DFT results

Lu<sub>3</sub>Al [P6<sub>3</sub>/mmc]
functional: r²SCAN
remark: the magnetic order is undecided
maximum local magnetic moment: 0.10 μB
spontaneous magnetization: 0.06 T
absolute value of the spin polarization at E<sub>F</sub>: 8 %
magnetic energy difference ΔE = E<sub>other</sub> − E<sub>FM</sub> (lowest-energy other order): 1 meV per magnetic atom

NaMoN<sub>2</sub> [Pbca]
functional: r²SCAN
remark: the magnetic order is undecided
maximum local magnetic moment: 0.30 μB
spontaneous magnetization: 0.00 T
absolute value of the spin polarization at E<sub>F</sub>: 0.00 %
magnetic energy difference ΔE = E<sub>other</sub> − E<sub>FM</sub> (lowest-energy other order): -2 meV per magnetic atom

SnV<sub>2</sub>O<sub>6</sub> [P-31m]
functional: r²SCAN
maximum local magnetic moment: 0.77 μB
spontaneous magnetization: 0.25 T
magnetic energy difference ΔE = E<sub>other</sub> − E<sub>FM</sub> (lowest-energy other order): 19 meV per magnetic atom

Y<sub>4</sub>Zn<sub>3</sub>Ga [Pmm2]
functional: r²SCAN
remark: the magnetic order is undecided
maximum local magnetic moment: 0.17 μB
spontaneous magnetization: 0.11 T
absolute value of the spin polarization at E<sub>F</sub>: 25 %
magnetic energy difference ΔE = E<sub>other</sub> − E<sub>FM</sub> (lowest-energy other order): 4 meV per magnetic atom

CaCu2V2O8 [P21/c]
functional: r²SCAN+U
remark: the magnetic order is undecided
maximum local magnetic moment: 0.71 μB
spontaneous magnetization: 0.00 T
magnetic energy difference ΔE = E<sub>other</sub> − E<sub>FM</sub> (lowest-energy other order): -1 meV per magnetic atom

α-ferrous sulfate
functional: r²SCAN+U
maximum local magnetic moment: 3.46 μB
spontaneous magnetization: 0.00 T
magnetic energy difference ΔE = E<sub>other</sub> − E<sub>FM</sub> (lowest-energy other order): -6 meV per magnetic atom
measured: ordered moment 4.1 μB (CrVO4 type, for Fe)